With DFT-r2SCAN, we obtain for monoclinic Sr₂IrTaO₆ (strontium iridium tantalum oxide) in C2/m, no. 12 a density of 8.48 g/cm³.
Calculations on orthorhombic TmAsS in Pnma, no. 62 with DFT-r2SCAN yield a density of 7.67 g/cm³.
With DFT-r2SCAN, we obtain for tetragonal Ta₅VW₄ intermetallic in P4/mmm, no. 123 a density of 16.8 g/cm³.
With DFT-r2SCAN, we obtain for barite-type EuSO₄ a density of 5.36 g/cm³. Experiment gives it a density of 5.409 g/cm³ (BaSO4 type, X-ray diffraction).
With DFT-r2SCAN, we obtain for BaSeF6 in R-3m (remark: elastically unstable) a density of 4.43 g/cm³.
Calculations on tetragonal GdCuAs₂ (gadolinium copper arsenide) in P4/nmm, no. 129 with DFT-r2SCAN yield a density of 8.09 g/cm³.
Calculations on dolerophanite (Cu₂O(SO₄)) with DFT-r2SCAN (remark: elastically unstable) yield a density of 4.17 g/cm³. In the lab, Cu2O(SO4) (C2/m) shows a density of 4.171 g/cm³ (dolerophanite, 298 K, X-ray diffraction).
Calculations on Sr2Pt4Ga3As in P-4m2 with DFT-r2SCAN yield a density of 10.4 g/cm³.
Calculations on orthorhombic Ca₃IrAg intermetallic in Fmmm, no. 69 with DFT-r2SCAN yield a density of 5.47 g/cm³.
With DFT-r2SCAN, we obtain for rhombohedral Mg₄RhPt₂Au intermetallic in R3̄m, no. 166 (remark: elastically unstable) a density of 10.4 g/cm³.
With r²SCAN+rVV10, we obtain for orthorhombic MoTe₂ (molybdenum telluride) in Cmce, no. 64 a density of 7.39 g/cm³. As measured, MoTe2 (P63/mmc) has a density of 7.7 g/cm³.
Calculations on monoclinic AgBiMoO₅ (silver bismuth molybdenum oxide) in C2/c, no. 15 with DFT-r2SCAN yield a density of 5.44 g/cm³.
With r²SCAN+rVV10, we obtain for MgGeSe3 in P21/m a density of 4.27 g/cm³.
Calculations on cubic La₆CBi₂ in Fm3̄m, no. 225 with r²SCAN+rVV10 (remark: elastically unstable) yield a density of 7.85 g/cm³.
With DFT-r2SCAN, we obtain for tetragonal Co₄Ni₁₅Ga intermetallic in P4/mmm, no. 123 a density of 9.18 g/cm³.
Calculations on hexagonal Y₂AgAuS₄ (yttrium silver gold sulfide) in P6̄m2, no. 187 with r²SCAN+rVV10 yield a density of 4.81 g/cm³.
Calculations on orthorhombic Ba₆SrCa₂ intermetallic in Fmmm, no. 69 with DFT-r2SCAN yield a density of 3.01 g/cm³.
With r²SCAN+U, we obtain for SrCaMnTiO6 in Pma2 a density of 4.86 g/cm³.
With r²SCAN+rVV10, we obtain for cubic K₂TaCl₆ (potassium tantalum chloride) in Fm3̄m, no. 225 a density of 3.33 g/cm³. Experimentally, K2TaCl6 (phase not stated) has a density of 3.017 g/cm³.
Calculations on orthorhombic Mg₂Zn₅Ga₄ intermetallic in Immm, no. 71 with DFT-r2SCAN (remark: elastically unstable) yield a density of 5.63 g/cm³.
With DFT-r2SCAN, we obtain for tetragonal UMn₂Ge₂ (uranium manganese germanide) in I4/mmm, no. 139 a density of 8.97 g/cm³.
Calculations on tetragonal Y₂Pt₃Al₄Ge (yttrium platinum aluminum germanide) in P4̄m2, no. 115 with DFT-r2SCAN yield a density of 8.48 g/cm³.
With r²SCAN+rVV10, we obtain for BaAg2SiSe2S2 in Fmm2 a density of 5.19 g/cm³.
With DFT-r2SCAN, we obtain for trigonal Li₉Al₄Sn₅ intermetallic in P3̄m1, no. 164 (remark: elastically unstable) a density of 3.65 g/cm³.